DFT results

## an isolated pair of neutral Cr and Mo atoms, lowest electronic state found, spin-unrestricted
scalar-relativistic MP2 results
remark: less sure, as one determinant describes the pair poorly; unlike r2SCAN's
number of unpaired electrons (nα − nβ) at r = 0.5 Å: 2
number of unpaired electrons (nα − nβ) at r = 1.6 Å: 2

## isolated neutral Xe–Re diatomic system, most stable electronic state found within the spin-unrestricted approach
scalar-relativistic ωB97M-V results
remark: unlike r2SCAN's
number of unpaired electrons (nα − nβ) at r = 1.2 Å: 1
number of unpaired electrons (nα − nβ) at r = 1.4 Å: 1

## an isolated pair of neutral Sc and Lu atoms, lowest electronic state found, spin-unrestricted
scalar-relativistic MP2 results
remark: unlike r2SCAN's
number of unpaired electrons (nα − nβ) at r = 1.1 Å: 0.00
number of unpaired electrons (nα − nβ) at r = 1.6 Å: 0.00
number of unpaired electrons (nα − nβ) at r = 1.8 Å: 0.00
number of unpaired electrons (nα − nβ) at r = 2 Å: 0.00
number of unpaired electrons (nα − nβ) at r = 2.2 Å: 0.00

## isolated neutral Cu–Cd diatomic system, most stable electronic state found within the spin-unrestricted approach
scalar-relativistic Hartree-Fock results
remark: unlike r2SCAN's
number of unpaired electrons (nα − nβ) at r = 0.45 Å: 3
number of unpaired electrons (nα − nβ) at r = 1.1 Å: 3
number of unpaired electrons (nα − nβ) at r = 1.2 Å: 3

## isolated neutral N–Nb diatomic system, most stable electronic state found within the spin-unrestricted approach
scalar-relativistic r²SCAN results
number of unpaired electrons (nα − nβ) at r = 0.45 Å: 2
number of unpaired electrons (nα − nβ) at r = 0.5 Å: 2
number of unpaired electrons (nα − nβ) at r = 0.6 Å: 2
number of unpaired electrons (nα − nβ) at r = 0.7 Å: 2
number of unpaired electrons (nα − nβ) at r = 1.1 Å: 2
number of unpaired electrons (nα − nβ) at r = 1.2 Å: 2

## an isolated pair of neutral C and F atoms, lowest electronic state found, spin-unrestricted
scalar-relativistic PBE0 results
remark: unlike r2SCAN's
number of unpaired electrons (nα − nβ) at r = 0.05 Å: 1

## an isolated pair of neutral Mn and Lu atoms, lowest electronic state found, spin-unrestricted
scalar-relativistic r²SCAN results
remark: spin-contaminated, so the true ground state's may differ
number of unpaired electrons (nα − nβ) at r = 1.8 Å: 2
number of unpaired electrons (nα − nβ) at r = 2 Å: 4
number of unpaired electrons (nα − nβ) at r = 2.2 Å: 4

## isolated neutral Ni–Hg diatomic system, most stable electronic state found within the spin-unrestricted approach
scalar-relativistic MP2 results
remark: unlike r2SCAN's
number of unpaired electrons (nα − nβ) at r = 0.9 Å: 0.00
number of unpaired electrons (nα − nβ) at r = 2.2 Å: 0.00

## isolated neutral Ge–Ba diatomic system, most stable electronic state found within the spin-unrestricted approach
scalar-relativistic ωB97M-V results
remark: unlike r2SCAN's
number of unpaired electrons (nα − nβ) at r = 0.45 Å: 2
number of unpaired electrons (nα − nβ) at r = 2.4 Å: 0.00

## an isolated pair of neutral Ti and As atoms, lowest electronic state found, spin-unrestricted
scalar-relativistic r²SCAN results
number of unpaired electrons (nα − nβ) at r = 1.2 Å: 3
number of unpaired electrons (nα − nβ) at r = 1.3 Å: 3
number of unpaired electrons (nα − nβ) at r = 1.4 Å: 3
number of unpaired electrons (nα − nβ) at r = 1.5 Å: 3
number of unpaired electrons (nα − nβ) at r = 1.6 Å: 3
number of unpaired electrons (nα − nβ) at r = 1.8 Å: 1

## isolated neutral Ni–Nb diatomic system, most stable electronic state found within the spin-unrestricted approach
scalar-relativistic r²SCAN results
number of unpaired electrons (nα − nβ) at r = 0.6 Å: 5
number of unpaired electrons (nα − nβ) at r = 0.7 Å: 3
number of unpaired electrons (nα − nβ) at r = 0.8 Å: 3
number of unpaired electrons (nα − nβ) at r = 0.9 Å: 3
number of unpaired electrons (nα − nβ) at r = 1 Å: 3
number of unpaired electrons (nα − nβ) at r = 1.1 Å: 3

## isolated neutral Sr–Sb diatomic system, most stable electronic state found within the spin-unrestricted approach
scalar-relativistic r²SCAN results
number of unpaired electrons (nα − nβ) at r = 1.3 Å: 1
number of unpaired electrons (nα − nβ) at r = 1.4 Å: 1
number of unpaired electrons (nα − nβ) at r = 1.5 Å: 1
number of unpaired electrons (nα − nβ) at r = 1.6 Å: 1
number of unpaired electrons (nα − nβ) at r = 1.8 Å: 1
number of unpaired electrons (nα − nβ) at r = 2 Å: 1

## an isolated pair of neutral Pt and Bi atoms, lowest electronic state found, spin-unrestricted
scalar-relativistic r²SCAN results
number of unpaired electrons (nα − nβ) at r = 1.6 Å: 1
number of unpaired electrons (nα − nβ) at r = 1.8 Å: 1
number of unpaired electrons (nα − nβ) at r = 2 Å: 1
number of unpaired electrons (nα − nβ) at r = 2.2 Å: 1
number of unpaired electrons (nα − nβ) at r = 2.4 Å: 1

## isolated neutral Ar–Sr diatomic system, most stable electronic state found within the spin-unrestricted approach
scalar-relativistic r²SCAN results
number of unpaired electrons (nα − nβ) at r = 3.25 Å: 0.00
number of unpaired electrons (nα − nβ) at r = 3.5 Å: 0.00
number of unpaired electrons (nα − nβ) at r = 3.75 Å: 0.00
number of unpaired electrons (nα − nβ) at r = 4 Å: 0.00

## an isolated pair of neutral N and Ta atoms, lowest electronic state found, spin-unrestricted
scalar-relativistic CCSD(T) results
remark: unlike r2SCAN's
number of unpaired electrons (nα − nβ) at r = 1.2 Å: 0.00

## an isolated pair of neutral Na and Rh atoms, lowest electronic state found, spin-unrestricted
scalar-relativistic r²SCAN results
number of unpaired electrons (nα − nβ) at r = 1.3 Å: 0.00
number of unpaired electrons (nα − nβ) at r = 1.4 Å: 0.00
number of unpaired electrons (nα − nβ) at r = 1.5 Å: 0.00
number of unpaired electrons (nα − nβ) at r = 1.8 Å: 2
number of unpaired electrons (nα − nβ) at r = 2 Å: 2
number of unpaired electrons (nα − nβ) at r = 2.2 Å: 2

## isolated neutral Na–Bi diatomic system, most stable electronic state found within the spin-unrestricted approach
scalar-relativistic r²SCAN results
number of unpaired electrons (nα − nβ) at r = 0.3 Å: 0.00
number of unpaired electrons (nα − nβ) at r = 0.35 Å: 0.00
number of unpaired electrons (nα − nβ) at r = 0.4 Å: 0.00
number of unpaired electrons (nα − nβ) at r = 0.45 Å: 0.00
number of unpaired electrons (nα − nβ) at r = 0.5 Å: 0.00
number of unpaired electrons (nα − nβ) at r = 0.6 Å: 0.00

## isolated neutral Be–W diatomic system, most stable electronic state found within the spin-unrestricted approach
scalar-relativistic LDA results
remark: unlike r2SCAN's
number of unpaired electrons (nα − nβ) at r = 0.25 Å: 2
number of unpaired electrons (nα − nβ) at r = 0.3 Å: 2
number of unpaired electrons (nα − nβ) at r = 0.35 Å: 2
number of unpaired electrons (nα − nβ) at r = 1.8 Å: 4

## isolated neutral Na–Sr diatomic system, most stable electronic state found within the spin-unrestricted approach
scalar-relativistic ωB97M-V results
remark: unlike r2SCAN's
number of unpaired electrons (nα − nβ) at r = 0.8 Å: 1

## isolated neutral Li–Xe diatomic system, most stable electronic state found within the spin-unrestricted approach
scalar-relativistic LDA results
remark: unlike r2SCAN's
number of unpaired electrons (nα − nβ) at r = 0.1 Å: 1

## isolated neutral Nb–Te diatomic system, most stable electronic state found within the spin-unrestricted approach
scalar-relativistic CCSD(T) results
remark: unlike r2SCAN's
number of unpaired electrons (nα − nβ) at r = 1.4 Å: 1

## an isolated pair of neutral O and Lu atoms, lowest electronic state found, spin-unrestricted
scalar-relativistic LDA results
remark: unlike r2SCAN's
number of unpaired electrons (nα − nβ) at r = 0.6 Å: 1

## isolated neutral W–Pt diatomic system, most stable electronic state found within the spin-unrestricted approach
scalar-relativistic r²SCAN results
number of unpaired electrons (nα − nβ) at r = 1 Å: 4
number of unpaired electrons (nα − nβ) at r = 1.1 Å: 4
number of unpaired electrons (nα − nβ) at r = 1.2 Å: 4
number of unpaired electrons (nα − nβ) at r = 1.3 Å: 4
number of unpaired electrons (nα − nβ) at r = 1.4 Å: 4
number of unpaired electrons (nα − nβ) at r = 1.5 Å: 2

## isolated neutral Ag–Te diatomic system, most stable electronic state found within the spin-unrestricted approach
scalar-relativistic r²SCAN results
number of unpaired electrons (nα − nβ) at r = 0.35 Å: 3
number of unpaired electrons (nα − nβ) at r = 0.4 Å: 3
number of unpaired electrons (nα − nβ) at r = 0.45 Å: 1
number of unpaired electrons (nα − nβ) at r = 0.5 Å: 1
number of unpaired electrons (nα − nβ) at r = 0.6 Å: 1
number of unpaired electrons (nα − nβ) at r = 0.7 Å: 1

## isolated neutral Be–Sc diatomic system, most stable electronic state found within the spin-unrestricted approach
scalar-relativistic r²SCAN results
number of unpaired electrons (nα − nβ) at r = 2.2 Å: 3

## isolated neutral B–Y diatomic system, most stable electronic state found within the spin-unrestricted approach
scalar-relativistic r²SCAN results
number of unpaired electrons (nα − nβ) at r = 0.125 Å: 2
number of unpaired electrons (nα − nβ) at r = 0.15 Å: 2
number of unpaired electrons (nα − nβ) at r = 0.2 Å: 2
number of unpaired electrons (nα − nβ) at r = 0.25 Å: 2
number of unpaired electrons (nα − nβ) at r = 0.3 Å: 2
number of unpaired electrons (nα − nβ) at r = 0.35 Å: 2

## isolated neutral Ti–Cd diatomic system, most stable electronic state found within the spin-unrestricted approach
scalar-relativistic r²SCAN results
number of unpaired electrons (nα − nβ) at r = 1.3 Å: 4
number of unpaired electrons (nα − nβ) at r = 1.4 Å: 4
number of unpaired electrons (nα − nβ) at r = 1.5 Å: 4
number of unpaired electrons (nα − nβ) at r = 1.6 Å: 4
number of unpaired electrons (nα − nβ) at r = 1.8 Å: 4
number of unpaired electrons (nα − nβ) at r = 2 Å: 4

## an isolated pair of neutral Ca and Ti atoms, lowest electronic state found, spin-unrestricted
scalar-relativistic ωB97M-V results
remark: unlike r2SCAN's
number of unpaired electrons (nα − nβ) at r = 0.9 Å: 2
number of unpaired electrons (nα − nβ) at r = 1.8 Å: 0.00

## an isolated pair of neutral Mo and Lu atoms, lowest electronic state found, spin-unrestricted
scalar-relativistic r²SCAN results
remark: spin-contaminated, so the true ground state's may differ
number of unpaired electrons (nα − nβ) at r = 2.2 Å: 3

## isolated neutral Kr–Tc diatomic system, most stable electronic state found within the spin-unrestricted approach
scalar-relativistic r²SCAN results
number of unpaired electrons (nα − nβ) at r = 2.2 Å: 5
number of unpaired electrons (nα − nβ) at r = 2.4 Å: 5
number of unpaired electrons (nα − nβ) at r = 2.6 Å: 5
number of unpaired electrons (nα − nβ) at r = 2.8 Å: 5
number of unpaired electrons (nα − nβ) at r = 3 Å: 5

## isolated neutral P–Sc diatomic system, most stable electronic state found within the spin-unrestricted approach
scalar-relativistic ωB97M-V results
remark: unlike r2SCAN's
number of unpaired electrons (nα − nβ) at r = 1.1 Å: 0.00
number of unpaired electrons (nα − nβ) at r = 1.2 Å: 0.00
number of unpaired electrons (nα − nβ) at r = 1.3 Å: 0.00

## isolated neutral Re–Bi diatomic system, most stable electronic state found within the spin-unrestricted approach
scalar-relativistic r²SCAN results
number of unpaired electrons (nα − nβ) at r = 1.1 Å: 0.00
number of unpaired electrons (nα − nβ) at r = 1.2 Å: 0.00
number of unpaired electrons (nα − nβ) at r = 1.3 Å: 0.00
number of unpaired electrons (nα − nβ) at r = 1.4 Å: 0.00
number of unpaired electrons (nα − nβ) at r = 1.5 Å: 2
number of unpaired electrons (nα − nβ) at r = 1.6 Å: 2